Formula	Space group	Case	Theory	Remark	Result
CsKInBi	R3m, rhombohedral	pressure: 2 GPa	r²SCAN	-	orientationally averaged effective hole mass (harmonic average) 0.651 m0
BiSb3SeTe5	-	nanosheet, +2% in-plane uniaxial strain perpendicular to the shortest lattice vector	GGA-PBEsol	-	orientationally averaged effective hole mass (harmonic average) 0.404 m0; elastic strain energy 2.148 meV per atom; uniaxial stress (tension positive) 1.109 N/m
TaNbI6Br2	C2, monoclinic	uniaxial ε_[010] = +1.5%, ε_⊥ = 0	r2SCAN+D3(BJ)	doubtful	orientationally averaged effective hole mass (harmonic average) 0.864 m0
Sr2Bi2O2Se3	C2/m	+1.5% biaxial strain in the (001) plane	r²SCAN	doubtful	orientationally averaged effective hole mass (harmonic average) 0.475 m0
Na2AlH5	P4/mmm	-	optB88-vdW	-	orientationally averaged effective hole mass (harmonic average) 1.034 m0
Ba3ZrTi2O9	Pmm2, orthorhombic	+3% (010) biaxial strain	GGA-PBEsol	doubtful	orientationally averaged effective hole mass (harmonic average) 1.385 m0
SnHgZn2S4	I-42m	-	r²SCAN	-	orientationally averaged effective hole mass (harmonic average) 1.410 m0
Cd5PbS3Se3	P3m1, trigonal	lattice parameters set to Cd5HgS3Se3 values	GGA-PBEsol	-	orientationally averaged effective hole mass (harmonic average) 1.620 m0
BaNiC2O6	R-3m, rhombohedral	-	GGA-PBEsol	not the ground state	orientationally averaged effective hole mass (harmonic average) 3.004 m0; largest atomic spin magnetic moment 1.625 Bohr magnetons
MgHgGe2P4	I-4, tetragonal	-1.2% uniaxial strain parallel to [001]	r²SCAN	-	orientationally averaged effective hole mass (harmonic average) 0.272 m0; median photon energy hν for optical transitions 3.995 eV; elastic strain energy 0.615 meV per atom; σ (uniaxial, tension positive) -0.698 GPa
PbZnTe2	R3m, rhombohedral	+2% (0001) biaxial strain, out-of-plane dimension fixed	LDA	-	orientationally averaged effective hole mass (harmonic average) 0.305 m0; elastic strain energy 6.241 meV per atom; ⟨σ_∥⟩ (tension positive) 1.462 GPa
CaZnAsI	R-3m, rhombohedral	[1-100]–[0001] shear strain: +3.6%	r2SCAN+D3(BJ)	-	orientationally averaged effective hole mass (harmonic average) 0.320 m0; elastic strain energy 0.784 meV per atom; τ_shear 0.227 GPa
CsBe4As3	P4/mmm	-	GLLB-SC	-	orientationally averaged effective hole mass (harmonic average) 0.309 m0
Sr2SnTe3	P-3m1, trigonal	-	GGA-PBEsol	-	orientationally averaged effective hole mass (harmonic average) 0.456 m0; G_VRH 22.29 GPa; VRH Young's modulus 56.08 GPa; c11 65.73 GPa; c12 18.53 GPa
SrLiTeF	P4/nmm, tetragonal	-	GGA-PBEsol	doubtful	orientationally averaged effective hole mass (harmonic average) 0.554 m0
GaAl3B2N6	P3m1, trigonal	pressure: 10 GPa	r²SCAN	-	orientationally averaged effective hole mass (harmonic average) 0.832 m0